We ran MACE-MPA-0 (machine-learned potential) on NbV2Au3 (P4/mmm) and found that its second-order elastic constant C44 is 100.5 GPa, its Hill-averaged Poisson ratio is 0.329, its longitudinal sound speed in the polycrystalline material is 4.326 km s⁻¹, its transverse sound velocity vt of the polycrystalline aggregate is 2.185 km s⁻¹ and its elastic Debye temperature θD is 286.6 K.
We ran DFT-LDA on CaTaO3 (P4/mbm) and found that its elastic Debye temperature θD is 486.8 K.
When Sc2GaN3 (I4/mmm) (-1% biaxial strain in the (001) plane) is calculated with GGA-PBEsol, the elastic strain energy is 2.909 meV/atom and the mean in-plane normal stress in the tension-positive convention is -4.190 GPa.
When Y4Sc (I4/m) is calculated with GGA-PBEsol, the second-order elastic constant C33 is 62.78 GPa, the second-order elastic constant C44 is 35.28 GPa, the directionally averaged bare plasma frequency is 3.499 eV, the Drude ħω_p (ab-plane component) is 3.240 eV, the intraband plasma energy for polarisation parallel to the c axis is 3.967 eV and the directionally averaged resistivity–mean free path product is 12.66 10⁻¹⁶ Ω m².